DFT results

compound	case	method	remark	relative energy with respect to the ferroelectric Pca2_1 film [meV per formula unit]
Mg:Hf₀.₅Zr₀.₅O₂ in the antipolar Pbca phase, 3.12 cation% Mg, with compensating V_O on 1.56% of O sites	epitaxial constraint: polar phase (001), biaxial strain -3%, orientation of lowest energy for this phase, 1 SQS, Zr₁₆Hf₁₅MgO₆₃	DFT-LDA	not checked against measurements	-86.1